| Crystal | Case | Method | Remark | Spin-up minus spin-down s-electron count in the atomic PAW sphere [electrons] |
|---|---|---|---|---|
| a-InGaZnO$_{4}$ (low density, 5.24 g/cc) | H atom (neighbours Ga at 1.59 Å (which has 4 O); nearest O at 2.83 and 2.85 Å) at an O vacancy holding one H (charge 0; as H on metal; the missing O was bonded to 2 Ga and 1 Zn; nearest metals Ga at 1.8 Å, Ga at 2.0 Å, Zn at 2.3 Å, In at 3.4 Å and In at 3.9 Å) | DFT-r2SCAN | a learned potential made the glass; it may ionize in a larger cell; this form is never the stable one in HSE06 | 0.017 |